Crystal; Case; Method; Length of its Cl-Si bond to the surface (before the kick) [Å]; Bader charge of the kicked Cl (before the kick) [e]
Si₀.₅Ge₀.₅(100)-(2×1) with one H on each dimer atom, then H replaced by Cl at 3.3 per nm²; recoil ejection of Cl from the surface, outermost Cl atom with 1 Cl-Si bond to the surface, recoil along the outward surface normal, 1.22 nm² cell, 0 K; r2SCAN meta-GGA; 2.07; -0.75